Calculated properties

Calculations on AlB2-type scandium diboride with RPBE + Boltzmann transport with electron-phonon scattering (remark: the same calculation in r2SCAN missed its lab check on Hall coefficients for a constant mean free path) yield an ordinary weak-field Hall coefficient at 295 K (negative if electron-like) (field along a) of 0.772 ×10⁻¹⁰ m³/C, an ordinary weak-field Hall coefficient at 295 K (negative if electron-like) (field along c) of -0.291 ×10⁻¹⁰ m³/C, an ordinary weak-field Hall coefficient at 295 K (negative if electron-like) (averaged over directions) of 0.418 ×10⁻¹⁰ m³/C and a phonon-limited Hall mobility at 295 K (from the means over directions) of 5.0 cm²/(V s).
Calculations on LuRhSn (space group P-62m) (r2SCAN structure) with PBEsol + Boltzmann transport with a constant relaxation time (remark: the same calculation in r2SCAN missed its lab check on Hall coefficients for a constant mean free path) yield an ordinary weak-field Hall coefficient at 295 K (negative if electron-like) (field along a) of 1.85 ×10⁻¹⁰ m³/C, an ordinary weak-field Hall coefficient at 295 K (negative if electron-like) (field along c) of 10.1 ×10⁻¹⁰ m³/C and an ordinary weak-field Hall coefficient at 295 K (negative if electron-like) (averaged over directions) of 4.60 ×10⁻¹⁰ m³/C.
With PBEsol + Boltzmann transport with a constant mean free path, we obtain for rock-salt scandium monophosphide (space group Fm-3m) (r2SCAN structure) (remark: the same calculation in r2SCAN missed its lab check; the mean Hall coefficient's sign depends on the scattering that is assumed) an ordinary weak-field Hall coefficient at 295 K (negative if electron-like) of -4.25 ×10⁻¹⁰ m³/C.
With r²SCAN + Boltzmann transport with electron-phonon scattering, we obtain for antiperovskite InSc$_{3}$N (space group Pm-3m) (remark: this method missed its lab check on Hall coefficients for a constant mean free path) an ordinary weak-field Hall coefficient at 295 K (negative if electron-like) of -4.83 ×10⁻¹⁰ m³/C and a phonon-limited Hall mobility at 295 K of 23 cm²/(V s).
Calculations on ZnCu$_{2}$GeTe$_{4}$ (space group I-42m) (r2SCAN structure) with r²SCAN + spin-orbit coupling + Boltzmann transport with a constant mean free path (remark: the same calculation in r2SCAN missed its lab check; without dispersion, so weakly bound layers or chains may lie too far apart; its Fermi surface is small, so slight doping could change this greatly; it has a gap, or nearly one, in some functional, so may be no metal; a component's sign depends on the scattering that is assumed) yield an ordinary weak-field Hall coefficient at 295 K (negative if electron-like) (field along a) of -70.4 ×10⁻¹⁰ m³/C, an ordinary weak-field Hall coefficient at 295 K (negative if electron-like) (field along c) of -136 ×10⁻¹⁰ m³/C and an ordinary weak-field Hall coefficient at 295 K (negative if electron-like) (averaged over directions) of -92.3 ×10⁻¹⁰ m³/C.
Calculations on Cu$_{6}$BaAs$_{2}$ (space group P4/mmm) (r2SCAN structure) with HSE06 + Boltzmann transport with a constant relaxation time (remark: the same calculation in r2SCAN missed its lab check on Hall coefficients for a constant mean free path) yield an ordinary weak-field Hall coefficient at 295 K (negative if electron-like) (field along a) of 5.23 ×10⁻¹⁰ m³/C, an ordinary weak-field Hall coefficient at 295 K (negative if electron-like) (field along c) of -5.36 ×10⁻¹⁰ m³/C and an ordinary weak-field Hall coefficient at 295 K (negative if electron-like) (averaged over directions) of 1.70 ×10⁻¹⁰ m³/C.
With r²SCAN + spin-orbit coupling + Boltzmann transport with a constant mean free path, we obtain for Pb$_{2}$Rh$_{3}$Se$_{2}$ (space group R-3m) (r2SCAN structure) (remark: the same calculation in r2SCAN missed its lab check; the mean Hall coefficient's sign depends on the scattering that is assumed) an ordinary weak-field Hall coefficient at 295 K (negative if electron-like) (field along a) of -3.16 ×10⁻¹⁰ m³/C, an ordinary weak-field Hall coefficient at 295 K (negative if electron-like) (field along c) of 0.480 ×10⁻¹⁰ m³/C and an ordinary weak-field Hall coefficient at 295 K (negative if electron-like) (averaged over directions) of -1.95 ×10⁻¹⁰ m³/C.
With HSE06 + Boltzmann transport with a constant mean free path, we obtain for RuTiSi (space group Pnma) (r2SCAN structure, axes b < a < c) (remark: the same calculation in r2SCAN missed its lab check; its Fermi surface is small, so slight doping could change this greatly; the mean Hall coefficient's sign depends on the scattering that is assumed) an ordinary weak-field Hall coefficient at 295 K (negative if electron-like) (field along a) of 101 ×10⁻¹⁰ m³/C, an ordinary weak-field Hall coefficient at 295 K (negative if electron-like) (field along b) of 35.0 ×10⁻¹⁰ m³/C, an ordinary weak-field Hall coefficient at 295 K (negative if electron-like) (field along c) of -107 ×10⁻¹⁰ m³/C and an ordinary weak-field Hall coefficient at 295 K (negative if electron-like) (averaged over directions) of 9.43 ×10⁻¹⁰ m³/C.
With r²SCAN + Boltzmann transport with a constant relaxation time, we obtain for hexagonal trinickel nitride (r2SCAN structure) (remark: this method missed its lab check on Hall coefficients for a constant mean free path; so anisotropic that a polycrystal's value can lie far from the mean) an ordinary weak-field Hall coefficient at 295 K (negative if electron-like) (field along a) of 0.627 ×10⁻¹⁰ m³/C, an ordinary weak-field Hall coefficient at 295 K (negative if electron-like) (field along c) of 5.48 ×10⁻¹⁰ m³/C and an ordinary weak-field Hall coefficient at 295 K (negative if electron-like) (averaged over directions) of 2.25 ×10⁻¹⁰ m³/C.
With r²SCAN + Boltzmann transport with electron-phonon scattering, we obtain for Mo2GaC MAX phase (space group P63/mmc) (remark: this method missed its lab check on Hall coefficients for a constant mean free path; so anisotropic that a polycrystal's value can lie far from the mean) an ordinary weak-field Hall coefficient at 295 K (negative if electron-like) (field along a) of 0.259 ×10⁻¹⁰ m³/C, an ordinary weak-field Hall coefficient at 295 K (negative if electron-like) (field along c) of 1.61 ×10⁻¹⁰ m³/C, an ordinary weak-field Hall coefficient at 295 K (negative if electron-like) (averaged over directions) of 0.709 ×10⁻¹⁰ m³/C and a phonon-limited Hall mobility at 295 K (from the means over directions) of 2.2 cm²/(V s).
Calculations on ZnSrSb$_{2}$ (space group Pnma) (r2SCAN structure, axes b < c < a) with HSE06 + Boltzmann transport with a constant relaxation time (remark: the same calculation in r2SCAN missed its lab check on Hall coefficients for a constant mean free path; without dispersion, so weakly bound layers or chains may lie too far apart; its Fermi surface is small, so slight doping could change this greatly) yield an ordinary weak-field Hall coefficient at 295 K (negative if electron-like) (field along a) of 1260 ×10⁻¹⁰ m³/C, an ordinary weak-field Hall coefficient at 295 K (negative if electron-like) (field along b) of -255 ×10⁻¹⁰ m³/C, an ordinary weak-field Hall coefficient at 295 K (negative if electron-like) (field along c) of -96.4 ×10⁻¹⁰ m³/C and an ordinary weak-field Hall coefficient at 295 K (negative if electron-like) (averaged over directions) of 303 ×10⁻¹⁰ m³/C.
With LAK + Boltzmann transport with a constant mean free path, we obtain for CuBa (space group P6$_{3}$/mmc) (r2SCAN structure) (remark: the same calculation in r2SCAN missed its lab check; without dispersion, so weakly bound layers or chains may lie too far apart; a component's sign depends on the scattering that is assumed) an ordinary weak-field Hall coefficient at 295 K (negative if electron-like) (field along a) of -7.41 ×10⁻¹⁰ m³/C, an ordinary weak-field Hall coefficient at 295 K (negative if electron-like) (field along c) of -7.81 ×10⁻¹⁰ m³/C and an ordinary weak-field Hall coefficient at 295 K (negative if electron-like) (averaged over directions) of -7.54 ×10⁻¹⁰ m³/C.
With r²SCAN + spin-orbit coupling + Boltzmann transport with a constant mean free path, we obtain for AlAuLu (space group P-62m) (r2SCAN structure) (remark: the same calculation in r2SCAN missed its lab check; so anisotropic that a polycrystal's value can lie far from the mean) an ordinary weak-field Hall coefficient at 295 K (negative if electron-like) (field along a) of 1.24 ×10⁻¹⁰ m³/C, an ordinary weak-field Hall coefficient at 295 K (negative if electron-like) (field along c) of 10.6 ×10⁻¹⁰ m³/C and an ordinary weak-field Hall coefficient at 295 K (negative if electron-like) (averaged over directions) of 4.35 ×10⁻¹⁰ m³/C.
Calculations on SnCdLi$_{2}$ (space group Fm-3m) (r2SCAN structure) with r²SCAN + spin-orbit coupling + Boltzmann transport with a constant relaxation time (remark: the same calculation in r2SCAN missed its lab check on Hall coefficients for a constant mean free path; the lattice has imaginary phonons at 295 K in one or more functionals; the mean Hall coefficient's sign depends on the scattering that is assumed) yield an ordinary weak-field Hall coefficient at 295 K (negative if electron-like) of -2.05 ×10⁻¹⁰ m³/C.
Calculations on Chevrel-phase Mo$_{6}$TlS$_{8}$ (r2SCAN structure) with LAK + Boltzmann transport with a constant relaxation time (remark: the same calculation in r2SCAN missed its lab check on Hall coefficients for a constant mean free path) yield an ordinary weak-field Hall coefficient at 295 K (negative if electron-like) (field along a) of -16.3 ×10⁻¹⁰ m³/C, an ordinary weak-field Hall coefficient at 295 K (negative if electron-like) (field along c) of -9.79 ×10⁻¹⁰ m³/C and an ordinary weak-field Hall coefficient at 295 K (negative if electron-like) (averaged over directions) of -14.1 ×10⁻¹⁰ m³/C.
Calculations on CaAuIn2 (space group Cmcm) (r2SCAN structure, axes a < c < b) with LAK + Boltzmann transport with a constant relaxation time (remark: the same calculation in r2SCAN missed its lab check on Hall coefficients for a constant mean free path) yield an ordinary weak-field Hall coefficient at 295 K (negative if electron-like) (field along a) of 2.50 ×10⁻¹⁰ m³/C, an ordinary weak-field Hall coefficient at 295 K (negative if electron-like) (field along b) of 4.80 ×10⁻¹⁰ m³/C, an ordinary weak-field Hall coefficient at 295 K (negative if electron-like) (field along c) of 4.23 ×10⁻¹⁰ m³/C and an ordinary weak-field Hall coefficient at 295 K (negative if electron-like) (averaged over directions) of 3.84 ×10⁻¹⁰ m³/C.